Calculations on CaCuSi [P63/mmc, No. 194] with LDA yield a calculated bandgap energy of 0.00 eV.
Calculations on BAsS4 [I-4] with time-dependent LDA yield an energy loss at the strongest EEL peak by time-dependent density functional theory of 20.5 eV.